First-principles data

Task: estimate the PBE result for Bi-site Mo in lithium hexafluorobismuthate [R$\bar{3}$] (site fraction 1/4).
Answer: length of lattice vector a 5.396 Å, lattice constant c 14.12 Å, average bond length at the dopant site (6 nearest neighbors) 1.864 Å and ΔV$_{atom}$/V$_{atom}$ 0.056 %